TaPtSi in Pnma by r²SCAN → magnetic moment 0.00 μB/atom
AgTe₅ in Cmcm by r2SCAN+rVV10 → magnetic moment 0.00 μB/atom
CrOF in Pmn21 by HSE06+D3 → magnetic moment 0.00 μB/atom
ullmannite-type IrSbSe by HSE → magnetic moment 0.00 μB/atom
RbYO₂ in R3̄m by r²SCAN → magnetic moment 0.00 μB/atom
CaNi₄B in P6/mmm by r²SCAN → magnetic moment 0.00 μB/atom
TiV₃O₉ in Cc by HSE (remark: the magnetic order is undecided) → magnetic moment 0.08 μB/atom
La₂Al₁₇ in R3̄m by r²SCAN → magnetic moment 0.00 μB/atom